DFT results

According to r²SCAN, rhombohedral Na6P4Pb3S16 (R3m) has a low-frequency dielectric constant of 13.7.

According to r2SCAN and r2SCAN+rVV10, triclinic BaF12P2 (P1) has a low-frequency dielectric constant of 4.6.

According to r²SCAN, Be2TeS (I-42d) has a low-frequency dielectric constant of 8.1.

According to r²SCAN, triclinic Li2O4Rb2Si (P-1) has a low-frequency dielectric constant of 8.2.

According to r²SCAN, monoclinic ClO4PrS (P2_1/c) has a low-frequency dielectric constant of 10.5.

According to r²SCAN, triclinic BiO6VZn2 (P-1) has a low-frequency dielectric constant of 14.8.

According to r²SCAN, orthorhombic MoO3 (Pna2_1) has a low-frequency dielectric constant of 48.4. Measurements on MoO3 (phase not stated) find a static permittivity of 12 (77 K, at 10 kHz).

At the r2SCAN and r2SCAN+rVV10 level, orthorhombic Ba3PtSe2 (Immm) shows a low-frequency dielectric constant of 14.4.

According to r2SCAN and r2SCAN+rVV10, monoclinic ClInTe (P2_1/c) has a low-frequency dielectric constant of 13.1.

According to r²SCAN, triclinic CaHO4P (P1) has a low-frequency dielectric constant of 8.2.

At the r²SCAN level, orthorhombic Br2Li5N (Immm) shows a low-frequency dielectric constant of 7.7.

At the PBEsol+U level, monoclinic LaO3V shows a low-frequency dielectric constant of 24.9.

According to r²SCAN, orthorhombic Bi2O6Se (Ccce) has a low-frequency dielectric constant of 47.0.

According to r2SCAN+U and HSE06, monoclinic BaCoCuF6 (C2) has a low-frequency dielectric constant of 7.8.

According to r²SCAN, triclinic CsH3O6P2 (P-1) has a low-frequency dielectric constant of 7.9.

According to r2SCAN+U and HSE06, rhombohedral Fe2O12S3 (R-3) has a low-frequency dielectric constant of 9.2.

At the r²SCAN level, monoclinic GaO3Y (C2/c) shows a low-frequency dielectric constant of 12.4.

According to r2SCAN and HSE06, β-Cu2O7V2 (C2/c) has a low-frequency dielectric constant of 8.3.

According to r2SCAN+U and HSE06, rhombohedral Co3F6O6Sb4 (R3) has a low-frequency dielectric constant of 11.3.

According to r²SCAN, tetragonal AlBCu2S4 (I-4) has a low-frequency dielectric constant of 8.5.

At the r2SCAN and r2SCAN+rVV10 level, SrAl2Se4 (Cccm) shows a low-frequency dielectric constant of 8.6.

According to r2SCAN and r2SCAN+rVV10, rhombohedral Bi2Se6Sr3 (R-3m) has a low-frequency dielectric constant of 28.4.

At the r2SCAN+U and HSE06 level, tetragonal CrO6SbSn (P4_2nm) shows a low-frequency dielectric constant of 10.5.

At the r²SCAN level, Bi2(SeO4)(TeO3)2 (C2/c) shows a low-frequency dielectric constant of 17.1.

According to r²SCAN, Ca3In2Si3O12 (Ia-3d) has a low-frequency dielectric constant of 9.6.

According to PBEsol+U, triclinic Ag3F8Fe (P1) has a low-frequency dielectric constant of 6.2.

At the r²SCAN level, trigonal AsBaO6Sb (P312) shows a low-frequency dielectric constant of 9.9.

According to r²SCAN, trigonal Ag2F6Ti (P-31m) (remark: has imaginary modes) has a low-frequency dielectric constant of 9.0.

According to r²SCAN, AgBS2O8 (P4/ncc) has a low-frequency dielectric constant of 9.6.

According to r²SCAN, trigonal BaCa2O3 (P-3m1) has a low-frequency dielectric constant of 22.8.

At the r2SCAN+U and HSE06 level, rhombohedral MoO6Y3 (R-3) shows a low-frequency dielectric constant of 11.2.

At the r2SCAN+U and HSE06 level, rhombohedral FeMn2NbO6 (R3) shows a low-frequency dielectric constant of 27.9.